| Formula | Space group | System | Functional | Mean distance to the nearest neighbour [Å] | Mean distance from the Sb site to its 4 nearest neighbours [Å] |
|---|---|---|---|---|---|
| ScSbSe | I4/mmm | on the lattice of ScAsSe | PBEsol | 2.683 | 2.624 |